InGaZnO4 (amorphous), Zn atom (bonded to 4 O; to 5 O without the defect; 2.44 Å from the defect) at an O vacancy holding two H (charge +2; as one H on metal and a hydroxyl; the missing O was bonded to 3 In and 1 Zn; nearest metals In at 2.0 Å, In at 2.3 Å, In at 2.4 Å, Zn at 2.4 Å and Zn at 3.0 Å); LAK on r2SCAN geometries (remark: such values missed their lab check; a learned potential made the glass); ⁶⁷Zn quadrupole coupling constant (C_Q) 22.3 MHz